monoclinic Cu$_{10}$Pt$_{13}$Na$_{10}$Cs$_2$ [C2/m] was studied in DFT (r2SCAN), where its density equals 9.08 g/cc, its energy relative to the most stable decomposition products equals 40 meV atom⁻¹, its atomization energy per atom equals 3.80 eV/atom and its electronic density of states at the Fermi level N(E$_F$) equals 0.23 per eV per atom.
The (3 1 1) surface of B1 cadmium selenide was studied in DFT (r2SCAN), where its surface energy equals 0.38 J/m^2.
MgAl2SiP4 [I-42m] was studied in DFT (r2SCAN), where its density equals 2.31 g/cc, its energy relative to the most stable decomposition products equals 8 meV atom⁻¹ and its atomization energy per atom equals 4.02 eV/atom.
Within r2SCAN+rVV10, against HSE06's band edges, an interstitial H atom ($\mathrm{H_{i}}$) in cubic BiTl$_2$RbSe$_3$ [P2$_1$3] is found to have a donor depth below E$_c$ of 0.71 eV, an acceptor transition level relative to the valence band maximum of 1.06 eV and a deepest defect level measured from the nearest band edge of 0.71 eV.
Within DFT (r2SCAN), trigonal Ti$_4$Li$_2$N$_5$ [P$\bar{3}$m1] is found to have an average volume per atom of 10.7 Å3/atom.
rhombohedral TaCoN$_2$ [R$\bar{3}$m] was studied in DFT (r2SCAN), where its enthalpy of formation equals -0.61 eV/atom.
tetragonal Sr$_4$As$_2$S [I$\bar{4}$2d] was studied in hybrid DFT (HSE06), where its calculated minimum direct energy gap equals 2.16 eV.
Zn2(NH2)F3 [P21/m] was studied in derived from HSE06, and from the study of self-trapping (r2SCAN+rVV10, with the carrier's self-interaction removed), with any spin-orbit correction, where its calculated energy gap, corrected for any spin-orbit coupling, minus the depth of the self-trapped hole (STH) state measured from the VBM equals 2.39 eV.
Within hybrid DFT (HSE06), Ca3Ge7Si5O27 [P1] is found to have a calculated bandgap energy of 5.54 eV.
trigonal AlIn$_3$SeS$_5$ [P3$_1$] was studied in hybrid DFT (HSE06), where its net spin moment equals 0.00 μB/atom.
SrLa2Co2ThO8 [P4/nbm] was studied in hybrid DFT (HSE06), where its density equals 7.02 g/cc and its energy relative to the most stable decomposition products equals 39 meV atom⁻¹.
rhombohedral Sn$_7$HgSe$_{14}$ [R$\bar{3}$] was studied in r2SCAN+rVV10, where its average volume per atom equals 26.8 Å3/atom.
The (010) surface of Ca8Mn15CoP16 [P1] was studied in DFT (r2SCAN) (remark: may be polar), where its surface energy equals 1.10 J/m^2.
The (1 1 1) surface of tetragonal ZnPt$_2$Co [P4/mmm] was studied in RPBE, where its RPBE molecular adsorption energy of O$_2$ equals -0.82 eV.
quartz (silicon dioxide) [P3$_2$21] was studied in DFT (r2SCAN), where its r2SCAN electronic dielectric constant equals 2.38. Measurements on it find an electronic permittivity of 2.4 (α-quartz).
Within DD-r2SCANH with spin-orbit coupling, tetragonal Sr$_4$CuAs$_3$O$_{12}$ [I$\bar{4}$2d] is found to have a difference between the lowest direct and fundamental band gaps (E$_{dir}$ − E$_g$) in DD-r2SCANH of 0.00 eV.
orthorhombic AlCu$_3$Rb$_2$S$_4$ [Ibam] was studied in r2SCAN+rVV10, where its net spin moment equals 0.00 μB/atom.
Within DFT (r2SCAN), hexagonal Al$_3$Hf$_7$B$_{20}$ [P$\bar{6}$m2] is found to have an enthalpy of formation of -0.72 eV/atom.
chalcopyrite BeCN$_2$ was studied in r2SCAN+rVV10, where its shear modulus equals 309 GPa and its Young's modulus equals 709 GPa.
Within DFT (r2SCAN), Ta4MoC5 [I4/m] is found to have a net spin moment of 0.00 μB/atom.
cubic SnCo$_2$Lu [Fm$\bar{3}$m] was studied in DFT (r2SCAN), where its compression modulus equals 117 GPa.
hexagonal Hf$_2$Te [P6$_3$/mmc] (face: (0 0 1)) was studied in r2SCAN, with faces that a learned potential relaxed and DFT didn't, where its 5 nm particle formation energy from slabs optimized with a machine learning potential rather than DFT equals -0.226 eV/atom.
orthorhombic AlTi$_5$Sb$_3$ [Cmcm] was studied in DFT (r2SCAN), where its net spin moment equals 0.00 μB/atom.
Within DFT (r2SCAN), the (0 1 0) surface of monoclinic Mn$_4$Lu$_4$B$_{13}$C$_3$ [Pm] is found to have a surface energy of 2.66 J/m^2.
Within r2SCAN+rVV10, the (01-13) surface of Rh5CuIn6 [P-3m1] is found to have a surface energy of 1.48 J/m^2.
Within DFT (r2SCAN), ScHfSb [P4/nmm] is found to have a density of 8.37 g/cc, an energy relative to the most stable decomposition products of 18 meV atom⁻¹, an atomization energy per atom of 5.07 eV/atom and an electronic density of states at the Fermi level N(E$_F$) of 0.82 per eV per atom.
monoclinic Sn$_{17}$In$_2$Sr$_{17}$O$_{36}$ [Pm] was studied in HSE06+D3, where its average volume per atom equals 19.7 Å3/atom.
ZnBe4Se5 [P21] was studied in the Wannier-Mott model (on r2SCAN's masses and permittivity) (remark: by the Wannier-Mott model), where its calculated exciton binding energy included in the optical gap equals 0.14 eV.
Within DFT (r2SCAN), orthorhombic BeB$_2$ON$_2$ [Cmc2$_1$] is found to have an average volume per atom of 6.3 Å3/atom.
Within DFT (r2SCAN), the (1 0 0) surface of orthorhombic In$_2$AuPdRh [Cmmm] is found to have a surface energy of 1.10 J/m^2.
Cu14B14PoSe13S14 [P1] was studied in r2SCANh, where its average volume per atom equals 15.6 Å3/atom.
Sc2HgB3 [R-3m] was studied in DFT (r2SCAN) (remark: with spin-orbit coupling), where its energy relative to the most stable decomposition products equals 41 meV atom⁻¹.